Calculated properties

Compound	Symmetry	System	Method	Remark	Interaction energy of the pair (negative for attraction) [eV]
CoAl13Nb12	P2/m	far pair	BEEF-vdW	doubtful: it includes the strain energy of another functional's geometry	0.190
AgZn8Se9	Cm	middle pair	optB88-vdW	doubtful: it includes the strain energy of another functional's geometry	-0.055